First-principles data

CoTa2 (space group #140) / SevenNet-0 (machine-learned potential) / shear modulus (Hill average) 38.52 GPa / Young's modulus (Hill average) 109.5 GPa / elastic constant C11 274.8 GPa / elastic constant C12 214.9 GPa / elastic constant C13 201.6 GPa / elastic constant C33 309.1 GPa